{"formula": "monoclinic CoTi2O2(PO4)2", "sg": "P2_1/c, No. 14", "xc": "r²SCAN+U and HSE06", "high-frequency relative permittivity": 3.66, "phonon contribution to the static permittivity": 7.92, "n": 1.91, "linear birefringence": 0.161, "sub-bandgap reflectance": 0.098, "clamped-ion polarisability [Å³ per formula unit]": 19.5}
{"formula": "orthorhombic Sr2YCu2AlO7", "sg": "Ima2, No. 46", "xc": "HSE06", "high-frequency relative permittivity": 4.00, "n": 2.00, "linear birefringence": 0.203, "sub-bandgap reflectance": 0.111, "clamped-ion polarisability [Å³ per formula unit]": 19.8}